First-principles data

DD-RSH-CAM gives the La_B defect in cubic AsB a highest stable defect charge state of 1 e and a lowest charge state that is stable of 0.00 e.

DD-RSH-CAM gives the Mo_i defect in N5Ta3 in Cmcm (remark: a lower state may be missing; a further charge may be stable; this method missed its lab check) a highest stable defect charge state of 6 e and a lowest charge state that is stable of 0.00 e.

r2SCAN with HSE06 band edges predicts that the Si_i defect in tetragonal perovskite BaO3Ti (remark: the perfect host is probably unstable at 0 K; a further charge may be stable; a lower state may be missing) has a highest stable defect charge state of 4 e and a lowest charge state that is stable of 0.00 e.

r2SCAN with HSE06 band edges gives interstitial Ni in 3C-SiC in F-43m (remark: a lower state may be missing; a further charge may be stable; a charge may not be stable) a highest stable defect charge state of 2 e.

DD-RSH-CAM gives Re on W's site in 2H-WS2 in P63/mmc a highest stable defect charge state of 1 e and a lowest charge state that is stable of -1 e.

HSE06 gives the Cu_i defect in ferroelectric orthorhombic HfO2 (remark: a lower state may be missing; the carriers may be the host's own; a charge may not be stable; a further charge may be stable; this method missed its lab check) a highest stable defect charge state of 3 e.

HSE06 gives Ta on Sn's site in rutile SnO2 in P42/mnm (remark: a further charge may be stable; this method missed its lab check) a highest stable defect charge state of 1 e and a lowest charge state that is stable of 0.00 e.

r2SCAN with HSE06 band edges gives the Pt_Si defect in ordered Ge0.25Si0.75 in P-4m2 (an ordered alloy, on the 1c site with 4 Si neighbours at a mean 2.36 Å) (remark: a charge may not be stable; this method missed its lab check) a highest stable defect charge state of 2 e.